Cu3Ga3Si5P8S4 [I-4] was studied in HSE06, where its energy above competing phases equals 30 meV/atom.
Within r2SCAN, Na4Mg2Al20O33F2 [R-3m] is found to have an energy above competing phases of 22 meV/atom.
Within r2SCAN, tantalum iridium germanide (Ta3Ir12Ge2) [Cm, #8] (remark: with spin-orbit coupling) is found to have an energy above competing phases of 72 meV/atom.
TlGeCl3 [P212121] was studied in r2SCAN+rVV10, where its energy above competing phases equals 17 meV/atom and its cohesive energy equals 3.15 eV/atom.
tantalum mercury telluride (Ta4HgTe2) [I4/mmm, #139] was studied in r2SCAN (remark: with spin-orbit coupling), where its energy above competing phases equals 62 meV/atom.
ordered Nd2Te0.5Se2.5 [P2_1/m, #11] was studied in r2SCAN+rVV10, where its energy above competing phases equals 5 meV/atom.
Hf2Ta5Ge2C6 [P-3m1, #164] was studied in r2SCAN+rVV10 (remark: with spin-orbit coupling), where its energy above competing phases equals 31 meV/atom.
Within PBEsol, Zr15WO9N16 [R3, #146] is found to have an energy above competing phases of 52 meV/atom.
Within HSEsol, barium indium bismuth phosphide (Ba24In15BiP32) [P1, #1] (remark: with spin-orbit coupling) is found to have an energy above competing phases of 23 meV/atom.
Hf2HS [P4/nmm, #129] was studied in r2SCAN+rVV10, where its energy above competing phases equals 91 meV/atom and its states at Fermi level equals 0.17 per eV per atom.
Within r2SCAN, intermetallic Zr3Co39Ga38 [P4/m, #83] is found to have an energy above competing phases of 46 meV/atom, a cohesive energy of 4.05 eV/atom and a states at Fermi level of 0.32 per eV per atom.
Within r2SCAN, beta-HgCrO4 is found to have an energy above competing phases of -20 meV/atom.
Within r2SCAN+rVV10, barium lanthanum antimonide (BaLa3Sb2) [P4/nmm, #129] (remark: with spin-orbit coupling) is found to have an energy above competing phases of 31 meV/atom.
Cu15BeB16PSe31 [P1, #1] was studied in r2SCANh, where its energy above competing phases equals 33 meV/atom.
titanium cobalt arsenide (TiCoAs) [Pnma, #62] was studied in r2SCAN, where its energy above competing phases equals 95 meV/atom and its states at Fermi level equals 0.19 per eV per atom.
Within r2SCAN, Cs2BaSiO4 [C2/m, #12] is found to have an energy above competing phases of -13 meV/atom.